PdTa2S4Se2, As substituting for Se (10-fold site) in a sheet, 16.7% As; r2SCAN meta-GGA; near-Fermi-level density of states (DOS, window half-width ≈ 0.4 eV) 0.238 states/eV per atom
NbTaNaKO<sub>6</sub> [Pmmm]; AM05; atomic volume 12.6 Å³ per atom
Nb<sub>2</sub>AsP [Imm2], Ge substituting for As (Ge<sub>As</sub>), dopant: Ge, 11.1%; PW91; near-Fermi-level density of states (DOS, window half-width ≈ 0.4 eV) 0.321 states/eV per atom
TaW2 [Fmmm]; optB86b-vdW; theoretical VBM–CBM gap 0.00 eV
pyrite-type CuSe<sub>2</sub>(001) slab, 9.1 Å thin film; DFT (PBEsol); work function Φ 5.09 eV
TaTiSi<sub>4</sub> [Amm2]; DFT (PBEsol); unit-cell edge length a 3.574 Å; lattice parameter b 3.528 Å; c lattice constant 13.55 Å; density 6.630 g/cm3; mean nearest-neighbour distance 2.503 Å; minimum nearest-neighbour distance 2.410 Å
SnZn<sub>2</sub>SiN<sub>4</sub> [Pc]; PBE+D3; theoretical VBM–CBM gap 1.32 eV
diamond-cubic Ge(001) slab, hydrogen-terminated film, 7.1 Å thick; DFT (PBEsol); E<sub>vac</sub> − E<sub>VBM</sub> 4.93 eV
WS3 [Pm-3m]; SCAN; theoretical E<sub>gap</sub> (HOMO-LUMO) 0.000 eV
NiPtGeSi(010) slab [P2<sub>1</sub>/m], 7.2 Å thin film; PW91 (remark: doubtful: it includes the strain energy of another functional's geometry); surface energy σ 1.37 J/m²
VTaNbC3 [P3m1], Zr substituting for Nb, 1 in 4; PET-OMAD-S (machine-learned potential); substitutional energy -0.78 eV
Cu<sub>2</sub>Co(311) slab [Fm-3m], 4.9 Å thin film; r2SCAN meta-GGA (remark: doubtful: it includes the strain energy of another functional's geometry); surface energy σ 0.53 J/m²
WGeSi [I4mm], Sb substituting for Ge (Sb<sub>Ge</sub>), 1 out of 9; DFT (PBE); unit-cell edge length a 3.303 Å; c lattice constant 8.167 Å; ⟨d<sub>NN</sub>⟩ (dopant site, 10-fold coordination) 2.761 Å; lattice volume change on a per-atom basis 2.049 %
LiNbO2 [P63/mmc], neutral Nb vacancy, 32-atom cell, from the pure elements; MACE-MPA-0+D3(BJ) (machine-learned potential); formation enthalpy 2.19 eV
Sb4SSe2Te3 [Cm], sheet, 1 layer; r2SCAN+rVV10 (remark: doubtful); electron affinity χ 4.09 eV
Na2FeO4 [Cmcm], Mg substituting for Na (6-fold site), 8.33% Mg; DFT (PBE); total spin moment per cell 11 μ_B; largest on-site spin moment 1.099 μ_B